{"formula": "rhombohedral Co4Mn3Ge", "sg": "R-3m, rhombohedral", "case": "(10-11) slab", "xc": "r2SCAN", "surface formation energy [J m-2]": 2.35}
{"formula": "calcite-type vanadium(III) borate", "sg": "R-3c, rhombohedral", "case": "temperature: 300", "xc": "HSE06", "remark": "without scattering by spins", "lattice thermal conductivity along the most conductive direction at room temperature from the Boltzmann transport equation with HSE06 [W/m·K]": 34.53, "HSE06-BTE average κ_lat at room temperature with no isotope scattering [W/m·K]": 34.06, "aa component of the lattice thermal conductivity tensor at room temperature (phonon Boltzmann equation, DFT-HSE06) [W/m·K]": 34.53, "lattice thermal conductivity along the b axis at room temperature from the Boltzmann transport equation with HSE06 [W/m·K]": 34.53, "c-axis lattice thermal conductivity at room temperature from the Boltzmann transport equation with HSE06 [W/m·K]": 32.20}